DFT results

[r²SCAN+rVV10] KSrVO4 [P212121]: modulus of rigidity (G) = 37 GPa, elastic modulus (E) = 94 GPa
[r2SCAN] TiNbAl2Ge2 [Amm2]: modulus of rigidity (G) = 87 GPa, elastic modulus (E) = 214 GPa
[r2SCAN] GdZrB4 [P6/mmm]: modulus of rigidity (G) = 193 GPa, elastic modulus (E) = 437 GPa
[r²SCAN+U] Ruddlesden–Popper Sr3V2O7 [I4/mmm]: modulus of rigidity (G) = 77 GPa, elastic modulus (E) = 197 GPa
[r2SCAN] NbO(PO4) [Cc]: modulus of rigidity (G) = 47 GPa, elastic modulus (E) = 114 GPa
[r²SCAN+rVV10] κ-Hf9Mo4B: modulus of rigidity (G) = 69 GPa, elastic modulus (E) = 181 GPa
[r2SCAN] hP16-tungsten triboride [P6_3/mmc]: modulus of rigidity (G) = 254 GPa, elastic modulus (E) = 594 GPa
[r²SCAN+rVV10] Tl2GeS3 [P-1]: modulus of rigidity (G) = 9 GPa, elastic modulus (E) = 24 GPa
[r2SCAN] Ba5Al5Pb [P-6m2]: modulus of rigidity (G) = 20 GPa, elastic modulus (E) = 50 GPa
[r2SCAN] Lu2IrGe2 [C2/m]: modulus of rigidity (G) = 61 GPa, elastic modulus (E) = 156 GPa
[r2SCAN] RbGa7 [R-3m]: modulus of rigidity (G) = 22 GPa, elastic modulus (E) = 58 GPa
[r²SCAN+rVV10] CaCuN [P4/mmm]: modulus of rigidity (G) = 57 GPa, elastic modulus (E) = 144 GPa
[r2SCAN] ZrCr2 [Cmcm]: modulus of rigidity (G) = 47 GPa, elastic modulus (E) = 118 GPa
[r²SCAN+rVV10] TlSb3S5 [P2_1/c]: modulus of rigidity (G) = 13 GPa, elastic modulus (E) = 33 GPa
[r²SCAN+rVV10] Ca4MnSe5 [I-4]: modulus of rigidity (G) = 6 GPa, elastic modulus (E) = 17 GPa
[PBEsol] LaPd5 [P6/mmm]: modulus of rigidity (G) = 55 GPa, elastic modulus (E) = 147 GPa
[r2SCAN] YVO3 [Pnma]: modulus of rigidity (G) = 92 GPa, elastic modulus (E) = 239 GPa
[r2SCAN] Al2(CN2)C [P-4m2]: modulus of rigidity (G) = 40 GPa, elastic modulus (E) = 108 GPa
[r2SCAN] Ca4TiN4 [P-1]: modulus of rigidity (G) = 48 GPa, elastic modulus (E) = 125 GPa
[r2SCAN] Ni5Ge [Cmme]: modulus of rigidity (G) = 81 GPa, elastic modulus (E) = 216 GPa
[r2SCAN] Ag2HfTe3 [C2/m]: modulus of rigidity (G) = 18 GPa, elastic modulus (E) = 46 GPa
[r²SCAN+D4] rhombohedral antimony triselenide: modulus of rigidity (G) = 21 GPa, elastic modulus (E) = 51 GPa
[r2SCAN] Pd7ZnP2 [I4/mmm]: modulus of rigidity (G) = 52 GPa, elastic modulus (E) = 143 GPa
[PBEsol] Er2Rh3Si [R-3m]: modulus of rigidity (G) = 66 GPa, elastic modulus (E) = 174 GPa
[r2SCAN] scheelite SrWO4 [I41/a]: modulus of rigidity (G) = 36 GPa, elastic modulus (E) = 92 GPa
[r2SCAN] Sc4SbTe3 [P63/mmc]: modulus of rigidity (G) = 40 GPa, elastic modulus (E) = 100 GPa
[r²SCAN+rVV10] ZrSnTe [P4/nmm]: modulus of rigidity (G) = 60 GPa, elastic modulus (E) = 148 GPa
[r2SCAN] LiNpRh2 [Fm-3m]: modulus of rigidity (G) = 23 GPa, elastic modulus (E) = 65 GPa
[r2SCAN] Nb6Si5 [Ibam]: modulus of rigidity (G) = 116 GPa, elastic modulus (E) = 290 GPa
[PBEsol] Nb6Mo5Pt [Immm]: modulus of rigidity (G) = 97 GPa, elastic modulus (E) = 255 GPa
[r2SCAN] barium digermanide (BaGe2) [Pnma]: modulus of rigidity (G) = 19 GPa, elastic modulus (E) = 48 GPa
[r2SCAN] VW2C2 [R-3m]: modulus of rigidity (G) = 153 GPa, elastic modulus (E) = 397 GPa